When the reaction SiH3CH3(g) → SiH2CH3* + H* (dissociative adsorption) at the two atoms of the upper terrace's last dimer (bare Si and bare Si) on otherwise H-covered Si(001)-(2×1) with SB steps (rebonded) (4.73 nm² cell) is calculated with r2SCAN+rVV10, the length of the new Si-Si bond in the product is 2.34 Å and the length of the new H-Si bond in the product is 1.50 Å.